First-principles data

rigid-ion Morse (force field) predicts that ordered Si0.5Ge0.5O2 (P63mc) (remark: doubtful: the cell and its end members may not have kept one structure) has an energy of mixing from SiO2 and GeO2 in the P63/mmc structure of 6.316 meV/atom.

PBEsol+D3(BJ) predicts that ordered Si0.25Ge0.75O2 (P3m1) (remark: doubtful: it includes the strain energy of another functional's geometry) has an energy of mixing from SiO2 and GeO2 in the P63/mmc structure of 13.66 meV/atom.

rSCAN gives ordered Si0.75Ge0.25O2 (P3m1) (remark: doubtful: it includes the strain energy of another functional's geometry) an energy of mixing from SiO2 and GeO2 in the P63/mmc structure of 14.35 meV/atom.